gaseous SiH3SiHN(CH(CH3)2)2; ωB97M-V//ωB97X-D3(BJ) (remark: not checked against measurements); EA_ad 1.53 eV